Calculations on a Si atom (in C3H9Si; bonded to 3 C, and to N of the surface) of the adsorbed product of the step N-H* + SiMe3(NMe2) → N-SiMe3* + HNMe2 on α-cristobalite SiO2(101) with 4.9 NH2 per nm² (coverage 0.61 per nm²) with r2SCAN ΔSCF on r2SCAN+rVV10 geometries (remark: its lab check passed, but had no case like this; one of several forms of this termination; the surface is metastable, as it has a lower form; the product may have lower forms) yield a core-level Si 2p3/2 binding energy (from the vacuum level of the adsorbate-free surface, calibrated to one measured line) of 104.98 eV, a core-level Si 2p3/2 binding-energy shift (relative to the substrate's own line) of -2.04 eV, an initial-state part of the Si 2p3/2 shift (relative to the substrate's own line) of -1.64 eV and a final-state (screening) part of the Si 2p3/2 shift (relative to the substrate's own line) of -0.40 eV. Calculations on interstitial H next to interstitial H in h-BN [P63/mmc] (at the measured lattice, charge +1, spin 1/2, about Cs symmetry, nucleus: N with 3 B at 1.46 Å, 1.86 Å from the atom with the most spin) with hybrid DFT (HSE06) (remark: this charge is never the stable one) yield a net p spin on the atom (in its PAW sphere) of 0.104 electrons. With RPBE + defect scattering theory, we obtain for cobalt replacing silicon in MoSi2 [I4/mmm] (remark: not checked against measurements; only the initial slope, as a whole at.% may add far less; may not be converged with the cell's size) a residual resistivity in the dilute limit (averaged over directions) of 69.1 μΩ cm per at.%. Calculations on wurtzite Ga0.75Sc0.25N with B on 8.33% of the cation sites (stress-free, one quasi-random Ga32Sc12B4N48 cell, single domain) with DFT-PBEsol (remark: the same calculation in r2SCAN+rVV10 missed its lab check) yield a piezoelectric constant d33 of 9.3 pm/V, a piezoelectric constant d31 of -3.7 pm/V, a piezoelectric constant d15 of -3.4 pm/V and a piezoelectric constant d33,f of a clamped film (along c) of 6.11 pm/V. Calculations on SiN/Ru(0001) with rev-vdW-DF2 (remark: this method missed its lab check) yield a formation energy (against NH3(g), SiH4(g) and H2(g)) of -1.07 eV. Calculations on a free-standing (101) film of 5 cation layers cut from tetragonal (P42/nmc) HfO2 (indexed on a 3.6 × 3.6 × 5.2 Å cell, with 1 NH3 taken up on each face per 45 Å² cell) with one-shot HSE06 on r2SCAN+rVV10 orbitals and geometries (remark: not checked against measurements) yield an energy of the crystal that it was cut from relative to the bulk monoclinic (P21/c) phase of 155.5 meV per cation. Calculations on a Zn atom (bonded to 4 O; 3.02 Å from the defect) at interstitial H (charge -1; as a hydroxyl; nearest metals Ga at 2.4 Å, Ga at 2.5 Å, In at 2.6 Å, Zn at 3.0 Å and In at 3.1 Å) in a-In–Ga–Zn–O with cation ratio In:Ga:Zn = 5:1:3 with DFT (r2SCAN) (remark: not checked against measurements; a learned potential made the glass; it may ionize in a larger cell; metals trap two of the electrons, and in HSE06 such forms are almost never as stable as charge +1; includes a lasting rearrangement of the glass; without the cell's charged background, about 0.2 eV higher per unit of positive charge; with the core hole its sign may differ) yield an initial-state Zn 1s binding-energy shift (relative to its element's mean in the defect-free film) of -0.22 eV and an initial-state Zn 1s binding-energy shift (relative to the same atom without the defect) of -0.11 eV. Calculations on [Cu(C2H3O3)(H2O)4]⁺ in aqueous solution (octahedral, doublet, ligand bound by 1 alcohol OH and 1 carboxyl O, protonated at coordinated alcohol O; ligand, in any protonation state: glycolate) with B3LYP-D4/C-PCM with no outer waters yield a highest harmonic wavenumber of 3842 cm-1. With r2SCAN+rVV10, we obtain for a slab model of the orthorhombic Pca21 ZrO2 (111) surface (free-standing, 5 cation layers) (polarization along c, chlorine substituted for oxygen 2:1 on both surfaces, 1 O replaced per surface per 46 Å² cell) (remark: not checked against measurements; it may have no barrier to the lower form; only metastable) a mean bond length of O bound to 3 cations (at the polarization's positive face) of 2.13 Å, a mean Bader charge of O bound to 3 cations (at the polarization's positive face) of -1.32 e, a mean bond length of O bound to 4 cations (at the polarization's positive face) of 2.24 Å and a mean Bader charge of O bound to 4 cations (at the polarization's positive face) of -1.35 e. Calculations on a single Pt adatom on bare GaN(10-10) with r2SCAN+rVV10 (remark: this method missed its lab check on metal adatoms) yield an adsorption energy from the free atom (negative if bound) of -4.079 eV. With LC-ωPBE-D3(BJ)/SMD//B3LYP-D4, we obtain for the aqueous cleavage of the Si-O bond of Si(OSiH3)2(OH)-OSiH3 (a cluster model of SiO2) by acetic acid (3 further explicit waters, etchant at 1 mol/L, associative path) (remark: this method missed its lab check) a Gibbs energy of the reactant complex relative to the separated reactants (25 °C) of 16.0 kJ/mol, a Gibbs energy of the first intermediate relative to the separated reactants (adduct, 25 °C) of 78.0 kJ/mol, a Gibbs energy of the second intermediate relative to the separated reactants (adduct, 25 °C) of 72.1 kJ/mol, a Gibbs energy of the third transition state relative to the separated reactants (Si-O breaks, 25 °C) of 80.4 kJ/mol and a Gibbs energy of the product complex relative to the separated reactants (25 °C) of 56.1 kJ/mol. Calculations on the reaction Al(CH3CH(CH2)CH3)* → Al* + CH3CH(CH2)CH3* on Al-terminated γ-TiAl(110) with harmonic transition-state theory on optB88-vdW//rev-vdW-DF2 (remark: the same calculation in rev-vdW-DF2 missed its lab check on barriers) yield a log10 of the forward rate constant in s⁻¹ (200 °C) of -0.2, a log10 of the forward rate constant in s⁻¹ (300 °C) of 2.1, a log10 of the forward rate constant in s⁻¹ (400 °C) of 3.7 and a log10 of the backward rate constant in s⁻¹ (300 °C, per site at unit coverages) of 10.9. With B2GP-PLYP-D3(BJ)//ωB97X-D3(BJ), we obtain for the gas-phase dissociative electron attachment e⁻ + InMe2(NMe2) → InMe(NMe2)⁻ + CH3 (remark: not checked against measurements) a thermochemical threshold energy at 0 K of 1.07 eV. With r2SCAN+rVV10, we obtain for the etch step *CoCl2 + *Cl → CoCl3(g) (the Co is an adatom, and takes Cl from the terrace) on Co(0001) with 4.8 Cl/nm² on the terrace (surface unit cell of 0.84 nm²) (remark: the open-shell product is less sure) a zero-point correction to the reaction energy (to the separated products) of -0.02 eV. With a mean-field microkinetic model on r2SCAN+rVV10//rev-vdW-DF2 (worse than guessing on published processes), we obtain for thermal Rh ALD on a Rh(111) substrate with RhCp(CO)2 as the precursor, O2 as the first co-reactant and NH3 as the second (doses: 10 Pa for 2 s then 100 Pa for 10 s then 100 Pa for 10 s, with 5 s purges) (remark: this model missed its lab check; the model has no sink for the precursor's carbon, so any that stays limits growth; the slab's lower magnetic state isn't used) a lowest temperature of the ALD window (scanned from 50 to 400 °C) of 225 °C. Calculations on the jump of one matrix silicon atom into an adjacent vacant silicon site in TiSi2 [Cmcm] (3.13 Å hop, Δr = (0.5, -0.19, 0) in fractional coordinates, Si 4c site (NN Si, 2.38 Å) → Si 4c site (NN Si, 2.51 Å)) with r2SCAN + a wind-force scattering model (remark: this method missed its lab check; the scattering model may not suit this case; its sign is often wrong in transition metals) yield an electron-wind coefficient K, the wind's effective charge times the resistivity (negative if pushed along the electron flow) (current along the jump) of -108 μΩ cm, an electron-wind coefficient K, the wind's effective charge times the resistivity (negative if pushed along the electron flow) (current along a) of -101 μΩ cm and an electron-wind coefficient K, the wind's effective charge times the resistivity (negative if pushed along the electron flow) (current along b) of -112 μΩ cm. With DFT (r2SCAN), we obtain for a Zn atom (bonded to 4 O; 2.78 Å from the defect) at an O vacancy holding two H (charge 0; as two H on metals; the missing O was bonded to 2 Ga and 1 Zn; nearest metals Zn at 1.8 Å, Ga at 2.0 Å, Ga at 2.2 Å, In at 3.6 Å and Zn at 3.7 Å) in a-InGaZnO4 model prepared by cooling at 270 K/ps (remark: not checked against measurements; a learned potential made the glass; includes a lasting rearrangement of the glass; with the core hole its sign may differ) an initial-state Zn 1s binding-energy shift (relative to its element's mean in the defect-free film) of -0.10 eV and an initial-state Zn 1s binding-energy shift (relative to the same atom without the defect) of -0.48 eV. Calculations on an arsenic substitutional in Si (defect charge +1, concentration 1e20 cm⁻³, carrier-phonon scattering not included) with r2SCAN + T-matrix and Boltzmann transport (remark: this method missed its lab check on dopants that give free carriers) yield a mean phonon-defect scattering rate from the mass change alone (1 THz) of 0.080 ns⁻¹, a mean phonon-defect scattering rate from the mass change alone (1.5 THz) of 0.49 ns⁻¹, a mean phonon-defect scattering rate from the mass change alone (2 THz) of 2.1 ns⁻¹, a mean phonon-defect scattering rate from the mass change alone (3 THz) of 42 ns⁻¹, a mean phonon-defect scattering rate from the mass change alone (4 THz) of 84 ns⁻¹ and a mean phonon-defect scattering rate from the mass change alone (6 THz) of 40 ns⁻¹. Calculations on interstitial H in amorphous In2O3 (charge +1, as a hydroxyl whose O is bonded to In at 2.23 Å, In at 2.31 Å, In at 2.38 Å, with the next O 1.92 Å from H) with DFT (r2SCAN) (remark: a learned potential made the glass; this method's wavenumbers just missed their lab check) yield a harmonic O-H stretch wavenumber of 3410 cm-1, a O-H bond length of 0.980 Å and a Bader charge of H of 0.58 e. With rev-vdW-DF2, we obtain for CH3O* on Cl-precovered Ir(111), 7.8 Cl nm⁻² (1.03 nm² surface supercell) (remark: the layer rearranges into a higher form than its reference, and a lower one may exist; the search may have missed a lower arrangement of the layer) a shortest bond from adsorbate O to surface Ir of 2.14 Å, a C-H bond length within the adsorbate of 1.10 Å and a C-O bond length within the adsorbate of 1.44 Å. With HSE06 (relaxed in HSE06), we obtain for a-InGaZnO (In:Ga:Zn = 1:1:2) with one O atom replaced by N (local environment of the original O: three Zn–O bonds (1.93, 2.01, 2.11 Å), one In–O bond (2.08 Å)) (remark: a learned potential made the glass; not checked against measurements, and a related check on crystals missed; one site in one model) an effective correlation energy U of 0.13 eV. With DFT (r2SCAN), we obtain for a free-standing 1.1 nm thick (100) film of Mo [Im-3m] (7 atomic layers, 300 K, current along [011]) (remark: not checked against measurements; magnetic here, unlike the bulk, perhaps spuriously; functionals differ widely on its moments) a ballistic conductance per width (Fermi level shifted by -0.2 eV) of 13.5 G₀/nm, a ballistic conductance per width (Fermi level shifted by -0.1 eV) of 12.2 G₀/nm, a ballistic conductance per width (Fermi level shifted by +0.1 eV) of 14.1 G₀/nm and a ballistic conductance per width (Fermi level shifted by +0.2 eV) of 14.6 G₀/nm. With HISS, we obtain for gallium replacing phosphorus in InP (total magnetic moment 3 μB for q = +1 and 2 μB for q = 0) (remark: the same atoms are lower as another defect; the spin is unsure; such values missed their lab check) a vertical emission energy if radiative (electron capture at charge +1) of 0.76 eV, a vertical photoionization energy (electron release from charge 0) of 1.40 eV, a vertical emission energy if radiative (hole capture at charge 0) of 0.33 eV and a vertical photoionization energy (hole release from charge +1) of 0.97 eV. Calculations on the decomposition of surface-bound CHCN to surface-bound CH and CN on silicon-terminated CoSi2(111) with RPBE//rev-vdW-DF2 (remark: not checked against measurements) yield a reaction energy (each species adsorbed separately) of 0.99 eV.